Calculated properties

According to SevenNet-0 (machine-learned potential), tetragonal AgLiBeS₂ [I4̄m2] (remark: without LO-TO splitting) has an ω_max(Γ) of 585 cm^-1.
According to revTPSS, monoclinic Ta₂WTiO₈ [Pm] (with the lattice vectors of V₂WTiO₈) has an electronic density of states near the Fermi level (within about 0.4 eV) of 0.448 states/eV per atom.
According to LDA+U, monoclinic Mn₂OS [P2₁/m] has a maximum local spin moment of 4.300 Bohr magnetons.
At the PBEsol+D3 level, KLaSn2O6 [I-42m] shows a hole conductivity effective mass (directional harmonic mean) of 1.288 mₑ.
According to PBE, tetragonal HfSi₂N₄ [I4̄2d] has a volume per atom of 11 Å³ per atom.
At the PBEsol level, tetragonal HfZr₂Nb₂N₅ [I4mm] (pressurized to 5 GPa) shows an electronic density of states near the Fermi level (within about 0.2 eV) of 0.336 states/eV per atom.
According to PET-OMAD-S (machine-learned potential), Sn3TeSe3S2 [R3] has an elastic constant C44 of 8.03 GPa, a Hill-averaged Poisson ratio of 0.240, a longitudinal acoustic velocity (polycrystalline average) of 2.876 km/s, a S-wave velocity of the polycrystalline material of 1.681 km/s and a Debye temperature from elastic wave velocities of 187.5 K.
According to PBEsol+SOC, hexagonal WAs₂ [P6₃/mmc] has a computed Eg of 0.0 eV.